| formula | symmetry | method | result |
|---|---|---|---|
| Sc3NiSi3 | C2/m | r²SCAN | average frequency weighted by the Sc partial VDOS 213 cm-1; average frequency weighted by the Ni partial VDOS 174 cm-1; average frequency weighted by the Si partial VDOS 297 cm-1 |
| Ga2Al3O8 | C2/m | r²SCAN | phonon band center 432 cm-1; Debye temperature from the first moment of the phonon density of states 828 K; widest gap in the phonon density of states 11 cm-1; E_ZPE 80.3 meV atom⁻¹; c_V(298 K) 0.647 kJ/(kg K) |
| delafossite platinum cobalt oxide | - | r²SCAN+U | average frequency weighted by the Co partial VDOS 367 cm-1; average frequency weighted by the Pt partial VDOS 147 cm-1; average frequency weighted by the O partial VDOS 603 cm-1 |
| Ag3NbTe4 | P-43m | r²SCAN+rVV10 | average frequency weighted by the Ag partial VDOS 99 cm-1; average frequency weighted by the Nb partial VDOS 193 cm-1; average frequency weighted by the Te partial VDOS 115 cm-1 |